Simulation summary

Formula & Symmetry & Case & Method & Conduction-band effective mass [mₑ] \\
\hline
trigonal CdTe$_{3}$Zn$_{2}$ & P3m1, #156 & ε_[1-100] = +2%, uniaxial & r2SCAN & 0.10 \\